Simulation summary

crystal & system & theory & remark & result \\
\hline
zinc-doped Hf$_{0.5}$Zr$_{0.5}$O$_2$ in the polar Pca2_1 phase, Zn on 6.25% of cation sites with compensating V_O on 3.12% of O sites & unstressed, one Hf$_{15}$Zr$_{15}$Zn$_2$O$_{62}$ SQS, +P to −P along the lowest unconstrained path located, 32 f.u. switched & r²SCAN+rVV10 & - & volume per cation site (at the transition state) 33.40 Å³; calculated band gap (at the transition state) 4.24 eV \\
F-43m SiGe containing 7.3×10²⁰ cm⁻³ of Ga_Ge defects (3.12% of Ge sites) & atomically ordered alloy, neutral dopants on a regular lattice, r2SCAN cell of the dopant-free crystal, SOC off & LAK on r²SCAN geometries & the same calculation in HSE06 missed its lab check & calculated change in the band gap (undoped host with as many holes in jellium) 0.015 eV; optical effective mass (undoped host with as many holes in jellium) 0.335 m_e; unscreened plasma energy (undoped host with as many holes in jellium) 1.74 eV \\
clean bixbyite Y$_2$O$_3$(111) & reaction YCl3(py)* + 3 H* (on O) → Y vacancy holding 3 H + YCl3(py)(g) (py = pyridine) at a top Y atom (originally bonded to 5 O), cell area 1.94 nm² & rev-vdW-DF2//r²SCAN+rVV10 & not checked against measurements; a state may be metastable & desorption energy of the etch product 4.96 eV \\
clean monoclinic HfO$_2$(-111) slab & F atom (in C5HF6O2; bonded to C; F-C 1.33 Å; one of 2 alike) of reacted hexafluoroacetylacetone (enol) (split into C5HF6O2 (on Hf) and H (on O)), adsorbate coverage of 0.76 per nm² & r²SCAN on r²SCAN+rVV10 geometries & other products may be lower & Bader charge of F (ground state) -0.66 e; Bader charge of F (with the core hole, counting its charge) 0.07 e; adsorbate's gain of Bader electrons with the core hole (which overstates the charge transfer) 0.10 \\